Calculated properties

1. Zn2GeSiN4 (Pc), -1.5% biaxial strain in the (010) plane: revPBE+D3(BJ) hole mass (harmonic mean over directions) 1.073 m_e
2. WSSe (P3m1), +0.8% biaxial strain in the (0001) plane: rev-vdW-DF2 hole mass (harmonic mean over directions) 0.878 m_e, energy relative to the unstrained cell 1.961 meV/atom, mean in-plane stress, positive in tension 1.988 GPa
3. KLaHfO4 (P4/nmm): mBJ (remark: doubtful) hole mass (harmonic mean over directions) 7.418 m_e
4. CaCl2 (R-3m), on the lattice of CdCl2: DFT (LDA) hole mass (harmonic mean over directions) 1.047 m_e
5. ZrSiO4 (P4/nbm): WC (remark: doubtful) hole mass (harmonic mean over directions) 1.871 m_e
6. Sc2AlGaO6 (Cm), -2.4% biaxial strain in the (010) plane: rSCAN (remark: doubtful) hole mass (harmonic mean over directions) 1.601 m_e
7. Mg5ZnO6 (Cmmm), at 8 GPa: PBEsol+D3(BJ) hole mass (harmonic mean over directions) 0.796 m_e
8. LiAlSe2 (R3m): DFT (PBE) hole mass (harmonic mean over directions) 0.683 m_e
9. ScGa2In3N6 (C2/m): mBJ hole mass (harmonic mean over directions) 0.694 m_e
10. HfTi3O8 (C2/m), +1.5% uniaxial strain along [010]: DFT (PBE) hole mass (harmonic mean over directions) 2.118 m_e
11. β-SnF2 (P212121): DFT (PBEsol) hole mass (harmonic mean over directions) 1.628 m_e
12. Sr3SnZr2O9 (Cmmm), at 12 GPa: r2SCAN+rVV10 hole mass (harmonic mean over directions) 1.148 m_e
13. AlB5N6 (Amm2): GFN1-xTB (tight binding) (remark: doubtful: it relaxed to a cell whose proportions differ from the given one's by over 8%) hole mass (harmonic mean over directions) 1.801 m_e
14. Tl2Y2S3O (Pm): DFT (PBE) hole mass (harmonic mean over directions) 0.442 m_e
15. PbSnO2 (P4mm): rev-vdW-DF2 hole mass (harmonic mean over directions) 1.949 m_e
16. Al2PAs (P3m1): mBJ hole mass (harmonic mean over directions) 0.398 m_e
17. HfSnSSe3 (P3m1): PBE+D3(BJ) (remark: doubtful) hole mass (harmonic mean over directions) 0.554 m_e
18. Y2GeSiO7 (Cm), +1.5% uniaxial strain along [001], other dimensions held: vdW-DF-cx (remark: doubtful) hole mass (harmonic mean over directions) 3.443 m_e
19. zinc-blende AlP (F-43m), -0.8% biaxial strain in the (110) plane: GLLB-SC hole mass (harmonic mean over directions) 0.392 m_e
20. rock-salt RbF (Fm-3m), -2% biaxial strain in the (110) plane: GLLB-SC (remark: doubtful) hole mass (harmonic mean over directions) 2.913 m_e
21. MgZn2O3 (Cc): optB88-vdW hole mass (harmonic mean over directions) 0.767 m_e
22. La2YAl3O9 (P-3m1): DFT (PBE) hole mass (harmonic mean over directions) 0.863 m_e
23. Mg2HfPbO6 (Amm2): DFT (LDA) (remark: doubtful) hole mass (harmonic mean over directions) 0.995 m_e
24. LaLuAl2O6 (I-42m), -2% uniaxial strain along [110]: DFT (PBEsol) hole mass (harmonic mean over directions) 0.996 m_e
25. Pb2TiSnO6 (Pmm2): DFT (r2SCAN) hole mass (harmonic mean over directions) 0.596 m_e
26. Sr2OI2 (Cmmm): LDA (VWN) (remark: doubtful) hole mass (harmonic mean over directions) 0.546 m_e
27. GaSe, sheet: DFT (PBE) hole mass (harmonic mean over directions) 2.851 m_e, mean in-plane Young's modulus of the sheet 65.97 N/m
28. Cd2TeSe (P-4m2), -1.2% biaxial strain in the (110) plane: mBJ hole mass (harmonic mean over directions) 0.359 m_e
29. MgCd2Zn3O6 (Cm), +2.4% biaxial strain in the (100) plane: DFT (PBEsol) hole mass (harmonic mean over directions) 0.420 m_e, energy relative to the unstrained cell 6.026 meV/atom, mean in-plane stress, positive in tension 3.168 GPa
30. InF3 (Pm-3m): DFT (PBE) (remark: doubtful) hole mass (harmonic mean over directions) 3.187 m_e
31. TlGeBrI2 (Cm): DFT (PBE) hole mass (harmonic mean over directions) 0.509 m_e
32. Ga2B3P5 (Imm2), +2.4% uniaxial strain along [001], other dimensions held: DFT (PBE) (remark: doubtful: the gap is so narrow that the bands may be inverted) hole mass (harmonic mean over directions) 0.307 m_e